Simulation summary

compound & symmetry & system & theory & result & experiment \\
\hline
Fe$_2$PtNi$_4$(010) surface & Cm & d$_{slab}$ = 3.9 Å & GGA-PBEsol & magnetic moment per atom 1.34 Bohr magnetons per atom & - \\
TaRhCoZn & I-4m2 & neutral Ta vacancy, 32-atom cell & r2SCAN meta-GGA & mean radial displacement of the defect's first coordination shell (positive outward) -0.030 Å; maximum change in position of a host atom 0.087 Å & - \\
AuSn4Sb & C2/c & (110) surface, 11.4 Å film & GGA-PBEsol & computed E$_g$ 0.00 eV & - \\
CsRhSe2 & R3m & neutral Cu interstitial, 28-atom cell, from the pure elements & GGA-PBEsol & formation energy E$_f$ 1.82 eV & - \\
Ba$_2$Mg$_2$AsPH$_2$ & P31m & - & HSE06 hybrid DFT & computed E$_g$ 2.54 eV & - \\
Rb$_2$CuAuCl$_6$(100) surface & I4/mmm & d$_{slab}$ = 7.0 Å & r2SCAN+D3(BJ) & E$_{surf}$ 0.26 J/m2 & - \\
Zr2AlN & R-3m & (11-20) surface, 9.6 Å film & GGA-PBEsol & N(E) within ~0.2 eV of E$_F$ 0.471 states/eV per atom & - \\
Zr$_5$Ge$_4$ & P6$_3$/mcm & - & DFT-LDA & N(E) within ~0.4 eV of E$_F$ 0.541 states/eV per atom & - \\
Cs$_3$F$_2$Cl(10$\bar{1}$0) surface & P$\bar{3}$m1 & d$_{slab}$ = 15.2 Å & HISS & CBM depth below vacuum 0.99 eV & - \\
La$_2$Pd$_2$Sn & - & thin (100)-oriented layer, roughly 12 angstroms thick, using the ordered phase's crystallographic axes, outermost lanthanum atoms replaced by yttrium & GGA-PBEsol & work function 3.26 eV & - \\
Ba3Mg6CuAg2In3 & Fmm2 & - & PET-OMAD-S (machine-learned potential) & ΔH$_f$ -0.22 eV/atom & - \\
Ba$_4$BiI$_5$(100) surface & Immm & d$_{slab}$ = 5.2 Å & BEEF-vdW & CBM depth below vacuum 2.73 eV & - \\
CdZn$_2$S$_3$(10$\bar{1}$0) surface & P31m & d$_{slab}$ = 11.7 Å & r2SCAN meta-GGA & computed E$_g$ 2.56 eV & - \\
GaAl$_6$P$_3$As$_4$ & P$\bar{1}$ & neutral Ga$_{As}$ defect (next to 4 Al and 2 Ga), simulation box of 28 atoms & HSEsol & N(E) within ~0.4 eV of E$_F$ 0.237 states/eV per atom & - \\
MgNi$_2$O$_4$ & Cmcm & Ge$_{Ni}$ defect, sublattice concentration 1/12 & GGA-PBEsol & N(E) within ~0.4 eV of E$_F$ 0.362 states/eV per atom; spin polarisation near the Fermi level 10.60 %; net spin magnetization integrated over the cell 11.56 μ_B; maximum spin magnetic moment on a single atom 0.935 μ_B & - \\
Mg4Rh2AuCu & R-3m & In substituting for Mg (14-fold site), 1 in 16 & r2SCAN+SOC & N(E) within ~0.4 eV of E$_F$ 0.373 states/eV per atom & - \\
chalcopyrite zinc tin arsenide & - & Mo$_{Sn}$ defect, sublattice concentration 1/8 & r2SCAN+rVV10 & substitutional energy 1.69 eV & - \\
ilmenite cadmium metastannate & - & Be$_{Cd}$ defect, sublattice concentration 1/8 & GGA-PBEsol & lattice parameter along the a axis 5.427 Å; c lattice constant 15.10 Å; ⟨d$_{NN}$⟩ (dopant site, 6-fold coordination) 2.378 Å; volume change per atom -1.018 % & - \\
Sr$_2$Au$_4$Zn$_3$Ga & P$\bar{4}$m2 & neutral V$_{Zn}$ defect (4-fold site), supercell size: 30 atoms, reference: pure elements & r2SCAN meta-GGA & formation energy E$_f$ 0.75 eV & - \\
BaI$_2$O$_6$ & C2/c & - & r2SCAN+D3(BJ)-ATM & ΔH$_f$ -1.25 eV/atom & formation enthalpy -1027 kJ/mol (298 K) \\
SrHN(010) surface & Cmcm & d$_{slab}$ = 12.6 Å & r2SCAN meta-GGA & E$_{surf}$ 0.64 J/m2 & - \\
InGa$_2$Te$_3$ & Cm & - & r2SCAN+D3(BJ) & V/N 32.3 A^3/atom & - \\
Mg$_2$Sc$_2$Au$_3$Zn & P$\bar{4}$m2 & neutral Au$_{Zn}$ defect, supercell size: 32 atoms, reference: pure elements & r2SCAN meta-GGA & formation energy E$_f$ -0.88 eV & - \\
YScAg$_4$ & P$\bar{1}$ & - & GGA-PBEsol & lattice parameter along the a axis 3.608 Å; unit-cell edge length b 5.132 Å; c lattice constant 7.173 Å; D$_{calc}$ 8.118 g/cm³; mean nearest-neighbor separation 2.891 Å; mean interatomic distance between silver and its 10 nearest neighbouring atoms 2.954 Å & - \\